Simulation summary

We ran ωB97X-D3(BJ) on gaseous Hf(OMe)4(NCMe)⁻ (doublet, anion of: (acetonitrile)tetramethoxohafnium) and found that its maximum O-Hf-O angle is 167 deg.